{"formula": "anatase titanium dioxide", "case": "Li interstitial", "xc": "r2SCAN", "Bader charge on Li for defect charge state q = +1 [e]": 0.88}
{"formula": "LiF(100)", "case": "top Li atom (originally bonded to 5 F) carrying 1 I (the surface has 1 F fewer), 1.18 nm² cell", "xc": "r2SCAN+rVV10", "q_Bader(Li) [e]": 0.91, "Li atom outward displacement [angstrom]": 0.12, "shortest lithium–surface bond length [angstrom]": 1.86, "number of surface atoms still bonded to the Li atom": 4}
{"formula": "hawleyite (cadmium sulfide)", "case": "Cd-site Li", "xc": "r2SCAN", "Bader charge on Li for defect charge state q = +1 [e]": 0.89, "Bader charge on Li for defect charge state q = -1 [e]": 0.89}
{"formula": "cubic SrTiO3", "sg": "Pm-3m", "case": "Li on Sr's site", "xc": "r2SCAN", "Bader charge on Li for defect charge state q = +1 [e]": 0.93, "Bader charge on Li for defect charge state q = -1 [e]": 0.92}